| Compound | Symmetry | Functional | Result |
|---|---|---|---|
| AsLa6Se3Sn2 | C2/m | r2SCAN+rVV10 | reflectivity for light of wavelength 450 nm 33 %; reflectivity for light of wavelength 550 nm 32 %; reflectivity for light of wavelength 633 nm 31 %; reflectivity for light of wavelength 650 nm 32 % |
| MoO6Sr2Y | C2/m | r2SCAN+U | incompressibility 146 GPa |
| O6Pd2PtZn | Cmmm | r2SCAN | incompressibility 203 GPa |
| Ba6CuAu | P-31c | r2SCAN | density of states at the Fermi level with spin-orbit coupling 0.74 per eV per atom |
| AlF9Y2 | P-3m1 | r2SCAN | DOS effective mass md* of the conduction band 0.65 mₑ; effective density of states for electrons at room temperature 1.3e+19 per cm³; splitting between the lowest and second-lowest conduction bands 0.75 eV; hole effective mass mp* 5.0 mₑ; hole DOS mass mdh 18 mₑ; effective DOS Nv (T = 300 K) 2e+21 per cm³ |
| CaMgIn | P4/nmm | r2SCAN | L* 87; colour parameter a* -3; b* value 13; C* (CIELAB color) 13 |
| NbTi5Zn6 | Immm | r2SCAN | mean net atomic charge of Ti from Bader analysis 1.04 e; mean net atomic charge of Nb from Bader analysis 0.30 e; mean net atomic charge of Zn from Bader analysis -0.92 e |
| Nb6SnW | Pm-3 | r2SCAN | density of states at the Fermi level with spin-orbit coupling 0.60 per eV per atom |
| CuIn3P2Te2 | P-4m2 | r2SCAN+rVV10 | mean net atomic charge of Cu from Bader analysis 0.21 e; mean net atomic charge of In from Bader analysis 0.90 e; mean net atomic charge of P from Bader analysis -0.95 e; mean net atomic charge of Te from Bader analysis -0.51 e |
| CrGa2U | P2_1/m | r2SCAN | net magnetization 0.00 Bohr magnetons per atom |
| BaNi4Ga6 | P-6m2 | r2SCAN | closest Ni–Ga contact distance 2.45 Å; dNN(Ni–Ni) 2.47 Å; closest Ba–Ga contact distance 3.20 Å |
| Mn2Nb | Fd-3m | r2SCAN | elastic stiffness C11 204 GPa; elastic stiffness C12 52.7 GPa; elastic stiffness C44 78.2 GPa |
| AsCsHRb | Cm | r2SCAN+rVV10 | DOS effective mass md* of the conduction band 0.32 mₑ; effective density of states for electrons at room temperature 4.5e+18 per cm³; splitting between the lowest and second-lowest conduction bands 0.70 eV; hole effective mass mp* 1.2 mₑ; hole DOS mass mdh 2.7 mₑ; effective DOS Nv (T = 300 K) 1.1e+20 per cm³ |
| Pd2Sr3Zn4 | C2/m | r2SCAN | shear elastic modulus 17.6 GPa; Young's modulus 46.8 GPa; Poisson's ratio (μ) 0.33; mass per unit volume 5.58 g cm⁻³; bulk modulus of elasticity 44.3 GPa; Ranganathan–Ostoja-Starzewski anisotropy index 0.26 |
| YNi4Si | Cmmm | r2SCAN | ħω_p (intraband, unscreened) 4.40 eV; minimum principal-axis bare plasma energy ħω_p,min 3.84 eV; lowest plasmon frequency 16.47 eV; −ε1/ε2 at 633 nm 0.44; αs (opaque sample) 34 %; T_lum (film thickness 10 nm) 28 % |
| Ba7Pt3 | P63mc | r2SCAN | volume per atom 40.3 Å³ per atom |